DFT results

- hexagonal BaPt$_{5}$ (P6/mmm), +1.5% biaxial strain in the (0001) plane: PBE density of states N(E) averaged over approximately E$_{F}$ ± 0.2 eV 0.680 states/eV per atom, E(ε) − E(0) 4.949 meV atom⁻¹, direction-averaged in-plane stress σ$_{ip}$ (positive for tension) 2.734 GPa
- WMo2N3 (Cmc21): WC density of states N(E) averaged over approximately E$_{F}$ ± 0.4 eV 0.469 states/eV per atom
- rhombohedral Cd$_{7}$S$_{6}$Se (R3m): PET-OMAD-S (machine-learned potential) formation energy per atom -0.62 eV/atom
- tetragonal Hf$_{4}$SnGeSi$_{2}$O$_{16}$ (P$\bar{4}$m2): PBE (remark: doubtful) orientationally averaged effective hole mass (harmonic average) 2.977 m_e
- Ta2MoRu3Si3 (Amm2): PBE density of states N(E) averaged over approximately E$_{F}$ ± 0.2 eV 0.676 states/eV per atom
- orthorhombic Al$_{2}$SnO$_{5}$ (Pnma): rigid-ion Morse (force field) modulus of rigidity (Hill average) 68.04 GPa, Young's modulus (Voigt–Reuss–Hill average) 176.2 GPa, Voigt-Reuss-Hill Poisson ratio ν$_{VRH}$ 0.295, polycrystalline longitudinal elastic wave velocity v$_{l}$ 7.119 km s⁻¹, transverse sound velocity v$_{t}$ of the polycrystalline aggregate 3.838 km s⁻¹, elastic-constant Debye temperature T$_{D}$ 567.5 K
- monoclinic RuPdNi$_{2}$Ge$_{4}$ (Pm): r2SCAN formation energy per atom -0.30 eV/atom
- tetragonal FeZnTe$_{2}$ (P$\bar{4}$m2): PBEsol (remark: doubtful) density of states N(E) averaged over approximately E$_{F}$ ± 0.4 eV 0.701 states/eV per atom
- CdPbSe2 (P4mm): r2SCAN (remark: doubtful: it includes the strain energy of another functional's geometry) formation energy per atom -0.43 eV/atom
- tetragonal Ba$_{2}$RuNbO$_{6}$ (P4/mmm), +3% uniaxial strain along [110], other dimensions held: r2SCAN average nearest-neighbor distance 2.179 Å, shortest bond length from O to its first coordination sphere 1.954 Å, longest O bond length in the first coordination shell 2.082 Å
- cubic ordered BeSe$_{0.25}$S$_{0.75}$ (P$\bar{4}$3m): HSE06@PBE calculated bandgap energy 3.59 eV
- rhombohedral BaHgS$_{2}$ (R$\bar{3}$m): SevenNet-l3i5 (machine-learned potential) formation energy per atom -1.13 eV/atom
- monoclinic ScAl$_{2}$BN$_{4}$ (Pm): PET-OMAD-S (machine-learned potential) V/N 10.2 A^3/atom
- tetragonal HfWO$_{4}$ (P4/mmm): AM05 formation energy per atom -2.48 eV/atom
- Ti2Co2NiSi4 (P3m1), +0.75% biaxial strain in the (11-20) plane: PBEsol density of states N(E) averaged over approximately E$_{F}$ ± 0.2 eV 0.511 states/eV per atom, E(ε) − E(0) 1.004 meV atom⁻¹, direction-averaged in-plane stress σ$_{ip}$ (positive for tension) 1.788 GPa
- orthorhombic LuTaO$_{4}$ (Cmmm): PBE orientationally averaged effective hole mass (harmonic average) 2.248 m_e, modulus of rigidity (Hill average) 88.96 GPa, Young's modulus (Voigt–Reuss–Hill average) 230.0 GPa
- orthorhombic MgHf$_{2}$O$_{5}$ (Cmcm), +2.25% uniaxial strain along [001]: HSE06@PBE calculated lowest direct bandgap 6.562 eV
- monoclinic AlB$_{7}$N$_{6}$P$_{2}$ (Cm), at 1.5 GPa: PBE+D3(BJ) orientationally averaged effective hole mass (harmonic average) 0.420 m_e
- rutile (TiO$_{2}$), -2% biaxial strain in the (001) plane: GFN1-xTB (tight binding) (remark: without LO-TO splitting) highest phonon wavenumber at q = 0 (without LO–TO splitting) 712 1/cm; vs experiment: unstrained TiO2 (rutile, P42/mnm): highest zone-centre phonon 24.78 THz (B2g mode, Raman scattering)
- hexagonal AuCdSn$_{2}$ (P$\bar{6}$m2), P-6m2 order with 25% unlike pairs: r2SCAN+D3(BJ) (remark: doubtful: it includes the strain energy of another functional's geometry) total energy with respect to the P$\bar{6}$m2 configuration with 50% unlike-atom pairs 6.971 meV atom⁻¹
- tetragonal ZrTaC$_{2}$ (P4/mmm): PBEsol elastic-constant Debye temperature T$_{D}$ 651.1 K
- rocksalt BaS (Fm$\bar{3}$m), +2% uniaxial strain along [110]: B3LYP calculated lowest direct bandgap 3.731 eV; vs experiment: unstrained BaS (NaCl type, Fm-3m): smallest direct gap 3.94 eV (single crystal, 2 K, direct gap at X point)
- cubic NaBi$_{2}$ (Fd$\bar{3}$m): revPBE+D3(BJ) (remark: doubtful) density of states N(E) averaged over approximately E$_{F}$ ± 0.2 eV 0.617 states/eV per atom
- rhombohedral GaAlAsSb (R3m), +1.6% biaxial strain in the (0001) plane: r2SCAN+rVV10 V/N 26.2 A^3/atom
- rhombohedral LaYScAlO$_{6}$ (R3), +0.8% biaxial strain in the (10-10) plane: r2SCAN (remark: doubtful) orientationally averaged effective hole mass (harmonic average) 1.096 m_e
- orthorhombic ordered Ni$_{2}$Ge$_{0.5}$Si$_{0.5}$ (Pmmn): MACE-MPA-0 (machine-learned potential) V/N 11.4 A^3/atom
- Na12In2CuAgO8 (Amm2): PBE density of states N(E) averaged over approximately E$_{F}$ ± 0.4 eV 0.146 states/eV per atom
- orthorhombic Sc$_{3}$AlGaN$_{5}$ (Imm2), +1.5% biaxial strain in the (010) plane: PBE V/N 10.8 A^3/atom
- tetragonal Sc$_{3}$Ge$_{2}$N$_{3}$O$_{4}$ (I$\bar{4}$m2): PBEsol effective mass of electrons 0.93 m_e
- MoSn3S8 (R-3m), -1% biaxial strain in the (0001) plane: PBE lattice parameter a 7.425 Å, cell length c 17.84 Å, mass density 4.144 g/cc, average nearest-neighbor distance 2.508 Å, shortest bond length from Sn to its first coordination sphere 2.612 Å, longest Sn bond length in the first coordination shell 2.617 Å
- Mg$_{2}$SnBr$_{6}$, 2D slab, -1.5% biaxial strain in its plane: LDA conduction band minimum below the vacuum level 3.75 eV
- trigonal Cd$_{2}$OTe (P3m1): PBEsol density of states N(E) averaged over approximately E$_{F}$ ± 0.2 eV 0.253 states/eV per atom, avg. Fermi velocity v$_{F}$ 3.656 10⁵ m/s